First-principles data

HSE gives rhombohedral Na2NbSbO6 (space group #146) a calculated smallest direct gap of 4.52 eV and a calculated energy gap including spin-orbit interaction of 4.49 eV. HSE gives Al2GeO5 (space group Pnma) a calculated smallest direct gap of 5.79 eV and a calculated energy gap including spin-orbit interaction of 5.79 eV. HSE gives cubic yttrium carbide Y4C3 (space group #220) a calculated smallest direct gap of 1.14 eV and a calculated energy gap including spin-orbit interaction of 1.13 eV. HSE gives TiSi2O6 (space group P6/mcc) a calculated smallest direct gap of 5.90 eV and a calculated density of 2.32 g/cm3.